First-principles data

According to hybrid DFT (HSE06), the O vacancy (VO) in InGaZnO₄ in P2/m (Ga and Zn ordered in rows, charge +1, spin 1/2, on the O site with 3 In and 1 Zn at a mean 2.12 Å, about Cs symmetry, nucleus: O with 2 Ga at 1.90 Å and 1 Zn at 1.94 Å, 3.21 Å from the atom with the most spin) (remark: this charge is never the stable one) has an a_iso(¹⁷O) of -24.7 MHz, an anisotropic ¹⁷O hyperfine coupling constant b (A∥ = a + 2b) of -3.16 MHz, a quadrupolar coupling constant χ of oxygen-17 of 5.60 MHz, a η_Q of 0.17, a spin density integrated over the atom's Voronoi cell of 0.025 electrons and a s-projected spin magnetization within the atom's PAW sphere of 0.003 electrons.
At the DD-PBE0 on HSE06 geometries level, substitutional Sn on the In site neighboring substitutional Zn on the In site (SnIn–ZnIn) in c-In₂O₃ (charge +1, spin 1/2, on the In site with 6 O at a mean 2.19 Å and the In site with 6 O at a mean 2.19 Å, about C1 symmetry, nucleus: O with 4 In at 2.15 to 2.29 Å, 2.66 Å from the atom with the most spin) (remark: a lower, rearranged state exists) shows an a_iso(¹⁷O) of -11.8 MHz, an anisotropic ¹⁷O hyperfine coupling constant b (A∥ = a + 2b) of -15.9 MHz, a quadrupolar coupling constant χ of oxygen-17 of -1.27 MHz and a spin density integrated over the atom's Voronoi cell of 0.090 electrons.
At the PBEsol on HSE06 geometries level, substitutional Ge on the Zr site neighboring substitutional Mg on the Zr site (GeZr–MgZr) in monoclinic ZrO₂ in P2₁/c (charge -1, spin 1/2, about C1 symmetry, nucleus: O with 1 Ge at 1.85 Å and 1 Zr at 2.16 Å, with the most spin) (remark: this charge is never the stable one) shows an a_iso(¹⁷O) of -33.8 MHz, an anisotropic ¹⁷O hyperfine coupling constant b (A∥ = a + 2b) of -80.2 MHz, a quadrupolar coupling constant χ of oxygen-17 of 8.10 MHz and a spin density integrated over the atom's Voronoi cell of 0.519 electrons.
According to DD-PBE0 on HSE06 geometries, Cd on Ga's site in β-Ga2O3 in C2/m (charge 0, spin 1/2, on the Ga site with 6 O at a mean 2.00 Å, about C1 symmetry, nucleus: O with 2 Ga at 1.80 to 1.81 Å and 1 Cd at 2.11 Å, 3.19 Å from the atom with the most spin) has an a_iso(¹⁷O) of -11.3 MHz, an anisotropic ¹⁷O hyperfine coupling constant b (A∥ = a + 2b) of -8.31 MHz, a quadrupolar coupling constant χ of oxygen-17 of 6.60 MHz and a spin density integrated over the atom's Voronoi cell of 0.046 electrons.
According to r²SCAN on HSE06 geometries, C on O's site next to Nb on Hf's site in monoclinic HfO2 in P21/c (charge -2, spin 1/2, on the O site with 4 Hf at a mean 2.20 Å, about C1 symmetry, nucleus: O with 3 Hf at 2.12 to 2.22 Å and 1 Nb at 2.22 Å, 2.22 Å from the atom with the most spin) (remark: in a test radical the isotropic part was over 25% off the all-electron value) has an a_iso(¹⁷O) of -6.28 MHz and an anisotropic ¹⁷O hyperfine coupling constant b (A∥ = a + 2b) of -3.78 MHz.
According to hybrid DFT (HSE06), N on O's site next to Zn on Sn's site in rutile SnO2 in P42/mnm (charge +2, spin 1/2, about C1 symmetry, nucleus: O with 1 N at 1.36 Å and 2 Sn at 2.21 to 2.26 Å, 1.36 Å from the atom with the most spin) has an a_iso(¹⁷O) of -7.63 MHz, an anisotropic ¹⁷O hyperfine coupling constant b (A∥ = a + 2b) of -15.4 MHz, a quadrupolar coupling constant χ of oxygen-17 of -12.3 MHz, a η_Q of 0.79, a spin density integrated over the atom's Voronoi cell of 0.083 electrons and a s-projected spin magnetization within the atom's PAW sphere of 0.001 electrons.
According to hybrid DFT (HSE06), substitutional Hf on the Al site neighboring the O vacancy (HfAl–VO) in theta-Al₂O₃ (charge 0, spin 1/2, on the Al site with 6 O at a mean 1.93 Å and the O site with 3 Al at a mean 1.79 Å, about Cs symmetry, nucleus: O with 3 Al at 1.79 to 2.03 Å and 1 Hf at 2.15 Å, 2.15 Å from the atom with the most spin, mean of 2 alike) has an a_iso(¹⁷O) of -0.67 MHz, an anisotropic ¹⁷O hyperfine coupling constant b (A∥ = a + 2b) of -2.17 MHz, a quadrupolar coupling constant χ of oxygen-17 of -1.32 MHz, a η_Q of 0.70, a spin density integrated over the atom's Voronoi cell of 0.029 electrons and a N_p↑ − N_p↓ in the atom's PAW sphere of 0.005 electrons.
According to hybrid DFT (HSE06), Ag on Hf's site in HfZrO4 in Pc (polar orthorhombic phase, Hf and Zr in alternate (001) planes, charge 0, spin 1/2, about C1 symmetry, nucleus: O with 1 Ag at 2.06 Å, 2 Zr at 2.15 to 2.31 Å and 1 Hf at 2.19 Å, 2.64 Å from the atom with the most spin) has an a_iso(¹⁷O) of -4.49 MHz, an anisotropic ¹⁷O hyperfine coupling constant b (A∥ = a + 2b) of -2.98 MHz, a quadrupolar coupling constant χ of oxygen-17 of -5.07 MHz, a η_Q of 0.21, a spin density integrated over the atom's Voronoi cell of 0.015 electrons and a s-projected spin magnetization within the atom's PAW sphere of 0.001 electrons.
At the DD-PBE0 on HSE06 geometries level, substitutional F on the O site neighboring the O vacancy (FO–VO) in hexagonal GeO₂ (charge 0, spin 1/2, about C1 symmetry, nucleus: O with 2 Ge at 1.73 to 1.79 Å, 1.79 Å from the atom with the most spin) (remark: this charge is never the stable one) shows an a_iso(¹⁷O) of -60.8 MHz, an anisotropic ¹⁷O hyperfine coupling constant b (A∥ = a + 2b) of -8.71 MHz, a quadrupolar coupling constant χ of oxygen-17 of -7.81 MHz and a spin density integrated over the atom's Voronoi cell of 0.054 electrons.
At the r²SCAN on HSE06 geometries level, substitutional B on the Si site neighboring a Si-on-Hf antisite (BSi–SiHf) in zircon-type HfSiO₄ (charge -2, spin 1/2, about Cs symmetry, nucleus: O with 1 Si at 1.60 Å and 1 Hf at 2.17 Å, 2.28 Å from the atom with the most spin) (remark: in a test radical the isotropic part was over 25% off the all-electron value) shows an a_iso(¹⁷O) of -121 MHz and an anisotropic ¹⁷O hyperfine coupling constant b (A∥ = a + 2b) of -8.20 MHz.
At the DD-PBE0 on HSE06 geometries level, substitutional Pt on the Ti site (PtTi) in tetragonal SrTiO₃ (charge -1, spin 1/2, about C1 symmetry, nucleus: O with 1 Ti at 1.79 Å, 1 Pt at 2.17 Å and 3 Sr at 2.54 to 2.77 Å, 2.17 Å from the atom with the most spin) (remark: some of the distortion may be the host's own) shows an a_iso(¹⁷O) of -130 MHz, an anisotropic ¹⁷O hyperfine coupling constant b (A∥ = a + 2b) of -16.5 MHz, a quadrupolar coupling constant χ of oxygen-17 of -2.73 MHz and a spin density integrated over the atom's Voronoi cell of 0.111 electrons.
According to r²SCAN on HSE06 geometries, Ag on Mg's site in MgO in Fm-3m (charge 0, spin 1/2, about D4h symmetry, nucleus: O with 5 Mg at 1.99 to 2.12 Å and 1 Ag at 2.26 Å, 2.26 Å from the atom with the most spin, mean of 4 alike) (remark: in a test radical the isotropic part was over 25% off the all-electron value) has an a_iso(¹⁷O) of -13.7 MHz and an anisotropic ¹⁷O hyperfine coupling constant b (A∥ = a + 2b) of -8.30 MHz.
At the PBEsol on HSE06 geometries level, S on O's site next to Zr on Si's site in α-quartz SiO2 in P3221 (charge +1, spin 1/2, about C1 symmetry, nucleus: O with 1 Si at 1.61 Å and 1 Zr at 1.90 Å, 2.91 Å from the atom with the most spin) shows an a_iso(¹⁷O) of -2.74 MHz, an anisotropic ¹⁷O hyperfine coupling constant b (A∥ = a + 2b) of -3.41 MHz, a quadrupolar coupling constant χ of oxygen-17 of -2.52 MHz and a spin density integrated over the atom's Voronoi cell of 0.022 electrons.
At the r²SCAN on HSE06 geometries level, substitutional O on the N site neighboring substitutional Zr on the Al site (ON–ZrAl) in wurtzite AlN in P6₃mc (charge -1, spin 1/2, about Cs symmetry, nucleus: O with 3 Al at 1.78 to 1.96 Å and 1 Zr at 2.11 Å, part of the defect, 2.11 Å from the atom with the most spin) (remark: in a test radical the isotropic part was over 25% off the all-electron value) shows an a_iso(¹⁷O) of 5.91 MHz and an anisotropic ¹⁷O hyperfine coupling constant b (A∥ = a + 2b) of -1.94 MHz.
According to hybrid DFT (HSE06), substitutional Co on the La site (CoLa) in A-type La₂O₃ (charge +3, spin 5/2, about Cs symmetry, nucleus: O with 1 Co at 1.80 Å and 3 La at 2.59 to 2.75 Å, 1.8 Å from the atom with the most spin, mean of 2 alike) (remark: a lower, rearranged state exists) has an a_iso(¹⁷O) of -14.1 MHz, an anisotropic ¹⁷O hyperfine coupling constant b (A∥ = a + 2b) of 2.34 MHz, a quadrupolar coupling constant χ of oxygen-17 of 2.10 MHz, a η_Q of 0.85, a spin density integrated over the atom's Voronoi cell of 0.437 electrons and a s-projected spin magnetization within the atom's PAW sphere of 0.011 electrons.
According to hybrid DFT (HSE06), O on a lattice site neighboring O on a lattice site (OC–OC) in cubic diamond (C) (charge -1, spin 1/2, about Cs symmetry, nucleus: O with 2 C at 1.37 Å, part of the defect, 2.61 Å from the atom with the most spin) has an a_iso(¹⁷O) of 6.77 MHz, an anisotropic ¹⁷O hyperfine coupling constant b (A∥ = a + 2b) of -4.61 MHz, a quadrupolar coupling constant χ of oxygen-17 of -13.6 MHz, a η_Q of 0.53, a spin density integrated over the atom's Voronoi cell of 0.020 electrons and a N_p↑ − N_p↓ in the atom's PAW sphere of 0.020 electrons.